Formula; Symmetry; Functional; Remark; Maximum zone-center phonon frequency (no LO-TO splitting) [cm-1]
Zn4TeSe3; P-43m; PET-OMat-S+D3(BJ) (machine-learned potential); without LO-TO splitting; 207
SrCaSn2O6; Fm-3m; rigid-ion Morse (force field); without LO-TO splitting; 911